At the ωB97M-V/SMD//B3LYP-D4 with no outer waters level, [GeCl<sub>2</sub>(OH)<sub>2</sub>(H<sub>2</sub>O)] in aqueous solution (trigonal bipyramidal, S = 0) shows a lowest Ge–Cl Wiberg bond index of 0.71, a Ge–Cl Wiberg bond index (highest value) of 0.83, a Wiberg index W_Ge–OH of 0.77 and a Ge–O(H2O) WBI of 0.30.